DFT results

InGa₂Al₂PAs₄ (Cm) was studied in PET-OMAD-S (machine-learned potential), where its enthalpy of formation equals -0.34 eV atom⁻¹.

RbK2AuO (P4/mmm) was studied in DFT-PBE, where its enthalpy of formation equals -0.71 eV atom⁻¹.

Hg₂ZnCdTe₄ (I4̄2m) was studied in DFT-r2SCAN, where its enthalpy of formation equals -0.37 eV atom⁻¹.

ordered InP₀.₈As₀.₂ (R3m) was studied in DFT (LDA) (remark: doubtful: it includes the strain energy of another functional's geometry), where its enthalpy of formation equals -0.19 eV atom⁻¹.